DFT results

CuGaClBr₃ (P1) by DFT-PBEsol (remark: doubtful) → hole effective mass mh* harmonically averaged over directions 2.062 mₑ
SnSi₃O₈ (C2), +4.5% (001) biaxial strain, out-of-plane dimension fixed by DFT (r2SCAN) (remark: doubtful: the cells may differ in a second way, such as a distortion that only some of them made, so their differences needn't come from the stated change) → hole effective mass mh* harmonically averaged over directions 4.685 mₑ, total energy per atom referenced to zero strain 3.172 meV per atom
Al₅PSb₄ (R3m) by DFT (LDA) (remark: doubtful: the gap is so narrow that the bands may be inverted) → hole effective mass mh* harmonically averaged over directions 0.193 mₑ
Cs2Mg2KTlTe4 (Cm) by DFT (r2SCAN) (remark: doubtful) → hole effective mass mh* harmonically averaged over directions 0.757 mₑ
C₄H₆N₆O₃ (C2/c), P = 1 GPa by r2SCAN+D3(BJ)-ATM (remark: doubtful) → hole effective mass mh* harmonically averaged over directions 4.273 mₑ
AgCN (P6mm) by MGGAC → hole effective mass mh* harmonically averaged over directions 1.326 mₑ, median energy of optical transitions 6.941 eV
PNO2F6 (C2/m), at 0.5 GPa by r2SCAN+D3(BJ) (remark: doubtful) → hole effective mass mh* harmonically averaged over directions 8.367 mₑ
SnHg3S4 (P-43m) by DFT-PBEsol (remark: doubtful: the gap is so narrow that the bands may be inverted) → hole effective mass mh* harmonically averaged over directions 0.893 mₑ
AgNCO (Cm) by DFT (LDA) → hole effective mass mh* harmonically averaged over directions 1.588 mₑ
Ti₃Pt₂NiSi₃ (P3m1), +2% strain along [112̄0], no Poisson relaxation by DFT (r2SCAN) → hole effective mass mh* harmonically averaged over directions 0.890 mₑ, total energy per atom referenced to zero strain 5.329 meV per atom, uniaxial stress (+ tensile, − compressive) 5.582 GPa
BaCaTi₂O₆ (Amm2), +3% (010) biaxial strain, out-of-plane dimension fixed by DFT (r2SCAN) → hole effective mass mh* harmonically averaged over directions 1.380 mₑ, total energy per atom referenced to zero strain 20.29 meV per atom, mean biaxial stress (tension positive) 8.476 GPa
hexagonal BaF₂, P = 4 GPa by DFT-PBEsol → hole effective mass mh* harmonically averaged over directions 2.068 mₑ, median energy of optical transitions 12.67 eV